Simulation summary

[DFT (LDA)] CH7P7Se4 [Pc]: hole mass (harmonic mean over directions) = 1.390 m_e
[DFT-HSE06] Li2O (lithium oxide) [Pnma, No. 62] (remark: doubtful): hole mass (harmonic mean over directions) = 1.442 m_e
[PBEsol+D3(BJ)] Ge2H8N2 [P21/c, No. 14] (remark: doubtful): hole mass (harmonic mean over directions) = 2.860 m_e
[DFT-HSE06] Cs2KYBr6 [Fm-3m, No. 225], (001) plane strained biaxially by +1.2% (remark: doubtful): hole mass (harmonic mean over directions) = 1.921 m_e
[DFT-PBEsol] La2CdZnAs2O2 [P-4m2, No. 115]: hole mass (harmonic mean over directions) = 0.307 m_e, shear modulus (Hill average) = 37.37 GPa, Young's modulus (Hill average) = 95.75 GPa, elastic constant C11 = 164.4 GPa, elastic constant C12 = 40.54 GPa
[LAK] CdBe4S3Te2 [Imm2, No. 44], shear strain of +3.38% between the [001] and [100] directions: hole mass (harmonic mean over directions) = 0.452 m_e
[PBEsol+D3(BJ)] C7H7ClO4 [P-1, No. 2], at 2 gigapascals: hole mass (harmonic mean over directions) = 3.293 m_e
[DFT-PBEsol] BeZn3Se4 [P-43m, No. 215], +3% [001] uniaxial strain, lateral dimensions fixed: hole mass (harmonic mean over directions) = 0.300 m_e, energy relative to the unstrained cell = 5.327 meV/atom, uniaxial stress, positive in tension = 2.836 GPa
[optB88-vdW] In2Al3P4Sb [Imm2, No. 44]: hole mass (harmonic mean over directions) = 0.254 m_e
[DFT-r2SCAN] rhombohedral UCdO4, (0001) plane strained biaxially by +4.5%: hole mass (harmonic mean over directions) = 2.257 m_e, energy relative to the unstrained cell = 27.52 meV/atom, mean in-plane stress, positive in tension = 7.136 GPa
[rMGGAC] C7H8N4O [P21, No. 4]: hole mass (harmonic mean over directions) = 2.822 m_e
[optPBE-vdW] HfSn2S2Se4 [Cm] (remark: doubtful): hole mass (harmonic mean over directions) = 0.439 m_e